DFT results

Crystal, Symmetry, Case, Functional, Remark, Electron affinity (EA) [eV], lab value
AlGa2N3, Fmm2, "sheet, 2 layers", r2SCAN+rVV10, -, 3.04, -
NiClBr, R3m, "sheet, 1 layer", PBE+D3(BJ), doubtful, 4.99, -
rock-salt ScN, Fm-3m, "(001) surface, 11.3 Å film", HSE03, -, 3.14, -
ordered InSe0.75S0.25, Pm, "2D sheet, 2 layers thick", r2SCAN+rVV10, doubtful, 4.42, -
ordered InP0.5As0.5(11-20) slab, R3m, 6.4-Å-thick slab, HSE06, -, 4.26, -
In2AlNP2(11-20) slab, P3m1, 7.7-Å-thick slab, r²SCAN, -, 4.35, -
HfSSe, P3m1, "sheet, 1 layer", optB88-vdW, -, 5.22, -
zincblende InP(110) slab, -, 16.9-Å-thick slab, PBEsol, -, 4.36, "electron affinity 4.38 eV (single crystal, (110) face, photoelectric threshold minus gap)"
orthorhombic tridymite (SiO2), C2221, "(110) surface, 4.4-Å-thick slab", HSE06, -, 2.38, SiO2 (amorphous): electron affinity 0.9 eV (298 K)
zincblende AlAs(110) slab, -, 6.0-Å-thick slab, PBEsol, -, 5.15, AlAs (F-43m): electron affinity 3.5 eV (300 K)
BiSbS3, Cm, "sheet, 2 layers", HSE06@PBE, doubtful, 4.97, -
ScCu3In2O6, C2/m, "(010) surface, 4.9 Å film", HSE06, -, 3.27, -
ordered GeTe0.5Se0.5, Pmc21, "2D sheet, number of layers: 1", PBE0@PBE, -, 3.01, -
CuPt-ordered In0.5Ga0.5Sb(11-20) slab, R3m, 8.9-Å-thick slab, r²SCAN, -, 3.91, -
MgSiO3 ilmenite(0001) slab, -, 9.1-Å-thick slab, PBE, -, 1.10, -
rhombohedral In2O3(0001) slab, -, 4.9-Å-thick slab, revPBE, -, 4.10, In2O3 (Ia-3): electron affinity 4.5 eV
4H-SiC, P63mc, "(10-10) surface, 8.0 Å film, hydrogen-capped", PBEsol, -, 2.38, -
ordered GaSe0.5S0.5, P3m1, "2D sheet, 4 layers thick", r2SCAN+D4, -, 3.77, -
ScCu2InO4(010) slab, C2/m, 4.8-Å-thick slab, LDA, -, 3.91, -
Ge2STe, Cm, "(010) surface, 16.1 Å film", PBEsol, -, 4.11, -
rock-salt BaTe, Fm-3m, "(110) surface, 4.9 Å film", PBE, -, 1.13, "BaTe (cubic, Fm-3m): electron affinity 1.43 eV (298 K)"
Li2ScBiS4(010) slab, C2/m, 7.6-Å-thick slab, SCAN, -, 3.28, -
ordered Si0.5Ge0.25Sn0.25(11-20) slab, R3m, H-terminated 8.2 Å slab, revPBE, -, 3.25, -
ZnPbCl6, -, 2D sheet, r²SCAN, -, 6.23, -